Computed values

[r2SCAN meta-GGA] hexagonal Bi₃Au₃Ba in #176, (101̄0) surface plane: specific surface energy = 0.40 J m⁻²
[r2SCAN+rVV10] CuAlP2S6 in R3: net magnetic moment μ = 0.00 Bohr magnetons per atom